Calculated properties

PBEsol run on tetragonal BaO9Ru3Sr2 (P4/mmm), (100) plane strained biaxially by +1%, remaining dimensions unchanged (remark: doubtful) finished: electronic density of states near the Fermi level (within about 0.4 eV) = 0.592 states/eV per atom, largest single-site spin moment (m_max) = 1.278 Bohr magnetons, energy relative to the unstrained structure = 3.026 meV atom⁻¹
r2SCAN run on trigonal ordered TiS1.25Se0.75 (P3m1), P3m1 atomic arrangement with 10% mixed pairs finished: electronic density of states near the Fermi level (within about 0.4 eV) = 0.265 states/eV per atom